Simulation summary

reduced-density amorphous InGaZnO$_4$ (ρ = 5.24 g cm⁻³), Zn atom (neighbours O at 1.92, 1.95 and 2.34 Å; H at 1.64 Å; nearest metal Zn at 2.64 Å; 1.64 Å from the defect) at interstitial H (charge -1; as H on metal; nearest metals Zn at 1.6 Å, Zn at 1.8 Å, Zn at 3.3 Å, Ga at 3.4 Å and Ga at 3.7 Å)
functional: r²SCAN
remark: such values missed their lab check; a learned potential made the glass; usually not the lowest form at this charge
QCC C_Q for Zn-67: 38.0 MHz
quadrupole asymmetry parameter η: 0.29